Computed values

Q: What does harmonic transition-state theory on optB88-vdW//rev-vdW-DF2 give for HCOOH* → HCO* + OH* on the Mo(110) surface with 2.3 (Cp) nm⁻² preadsorbed (surface cell area 1.75 nm²) (remark: the same calculation in rev-vdW-DF2 missed its lab check on clean surfaces' barriers)?
A: The log10 of the forward rate constant in s⁻¹ (200 °C) is 11.9, the log10 of the forward rate constant in s⁻¹ (300 °C) is 12.2, the log10 of the forward rate constant in s⁻¹ (400 °C) is 12.3 and the log10 of the backward rate constant in s⁻¹ (300 °C, per site at unit coverages) is -0.1.

Q: What does RPBE//rev-vdW-DF2 give for the reaction SiHF2* → SiF2* + H* on Si-terminated Mo5Si3(110)?
A: The activation barrier from the adsorbed reactant is 0.82 eV.

Task: estimate the r2SCAN on HSE06 geometries result for a nearest-neighbor Hf(Al)–V(Al) pair in θ-aluminum(III) oxide (charge 0, spin 1, on the Al site with 4 O at a mean 1.77 Å and the Al site with 4 O at a mean 1.77 Å, about Cs symmetry, nucleus: Al with 6 O at 1.86 to 2.02 Å, 1.89 Å from the atom with the most spin, mean of 2 alike) (remark: the ground state is unsure).
Answer: quadrupole coupling eQVzz/h of ²⁷Al 2.68 MHz and net spin on the atom (in its Voronoi cell) -0.006 electrons

Q: What does r2SCAN with half a core hole give for an O atom (neighbours Ga at 1.86 Å (which has 4 O), Ga at 1.88 Å (4 O), Ga at 1.96 Å (3 O); 2.9 Å from the defect) at an O vacancy (charge 0; the missing O was bonded to 3 Ga; nearest metals Ga at 1.4 Å, Ga at 1.5 Å, Ga at 2.3 Å, Ga at 2.7 Å and Ga at 3.4 Å) in a-In-Ga-O (cation ratio In:Ga = 1:5) (remark: such values missed their lab check; a learned potential made the glass; includes a lasting rearrangement of the glass)?
A: The shift of the onset of the O K-edge absorption (relative to the same atom without the defect) is -0.36 eV and the shift of the centroid of the O K-edge absorption (relative to the same atom without the defect) is -0.24 eV.

Task: estimate the hybrid DFT (HSE06) result for O interstitial defect in the vicinity of the orthorhombic Hf0.5Zr0.5O2(100)/a-SiO2 interface (in a-SiO2, 1.2 Å from interface 1, nearest neighbours 1 O + 1 Si (q = +2) and 1 Hf + 1 Si (q = -2)) (remark: one site in one model; a metastable level; this method missed its lab check).
Answer: transition level above valence band of orthorhombic Hf0.5Zr0.5O2 (0/-1) 2.74 eV, transition level below conduction band of orthorhombic Hf0.5Zr0.5O2 (0/-1) 2.82 eV, transition level above valence band of amorphous SiO2 (0/-1) 3.28 eV and transition level below conduction band of amorphous SiO2 (0/-1) 4.19 eV

Task: estimate the DFT (r2SCAN) result for an In atom (bonded to 6 O at 2.10 to 2.30 Å) in amorphous In-Ga oxide (In:Ga = 2:1) (defect-free, quenched sample 6) (remark: such values missed their lab check, which had only other elements; a learned potential made the glass).
Answer: quadrupole coupling C_Q of ¹¹⁵In 178 MHz and field-gradient asymmetry η 0.19

Q: What does PBEsol on rescaled r2SCAN geometries give for a freestanding (0001) thin film (t = 0.71 nm) of tungsten monocarbide (P-6m2) (5 atomic layers thick, W-terminated top and bottom, top side covered with 6.8 ordered H adatoms per nm²) (remark: not checked against measurements)?
A: The adsorption energy per H atom (against ½ H2, negative if bound, without zero-point energy) is -0.92 eV.

Q: What does ωB97X-D3(BJ) give for the reactant complex of the gas-phase ligand exchange SiH2(CH2CH3)(N(CH3)2) + Zn(C2H5)2 → SiH(CH2CH3)2(N(CH3)2) + ZnH(C2H5) (singlet spin state)?
A: The Zn-H distance (bond that the reaction forms) is 3.17 Å and the Zn-H Mayer bond order (bond that the reaction forms) is 0.00.